Crystal  Space group  System  Functional  Remark  Result
Ba2Pd5Pt5  Cmmm, No. 65  -  DFT (LDA)  -  near-Fermi-level density of states (DOS, window half-width ≈ 0.4 eV) 0.740 states/eV per atom
CuFe2Co2Ni7  P-4m2  -  DFT (LDA)  -  near-Fermi-level density of states (DOS, window half-width ≈ 0.4 eV) 1.075 states/eV per atom; spin polarization near the Fermi level -47.31 %; largest local magnetic moment (spin contribution) 2.561 Bohr magnetons
Ti3AlC2  P63/mmc  +1.5% uniaxial strain along [0001]  DFT (PBE)  -  near-Fermi-level density of states (DOS, window half-width ≈ 0.4 eV) 0.340 states/eV per atom; E_strain 2.074 meV per atom; uniaxial stress (tension positive) 3.985 GPa
Cu8NiPt3  I-4m2, No. 119  -  DFT (r2SCAN)  doubtful  near-Fermi-level density of states (DOS, window half-width ≈ 0.4 eV) 0.532 states/eV per atom
W3VS8  Pmm2  -0.8% uniaxial strain along [100]  GFN1-xTB (tight binding)  -  near-Fermi-level density of states (DOS, window half-width ≈ 0.4 eV) 0.377 states/eV per atom; E_strain 0.518 meV per atom; uniaxial stress (tension positive) -1.388 GPa
δ3-MoN  -  -  DFT (LDA)  -  near-Fermi-level density of states (DOS, window half-width ≈ 0.4 eV) 0.392 states/eV per atom
ordered Ge0.5SiSn0.5C  P3m1, No. 156  -  PBE+rVV10L  -  near-Fermi-level density of states (DOS, window half-width ≈ 0.4 eV) 0.116 states/eV per atom
Al8O8Se3Te  C2/m, No. 12  at p = 2.5 GPa  DFT (PBE)  doubtful  near-Fermi-level density of states (DOS, window half-width ≈ 0.4 eV) 0.057 states/eV per atom